We ran DFT-PBE on Ge1 Si1 in R3m and found that its computed electronic band gap is 0.45 eV. Experimentally, Si0.5Ge0.5 (alloy, amorphous) has an optical gap of 1.45 eV (film, hydrogenated a-Si,Ge:H, about 50 at.% Ge, glow discharge, Tauc plot).